First-principles data

Within r2SCAN+U, Ce2Cl12Rb5 [C2/m] is found to have a magnetization M of 0.05 μB per atom.
Within r2SCAN, CGeNV3 [P-3m1] is found to have a magnetization M of 0.00 μB per atom.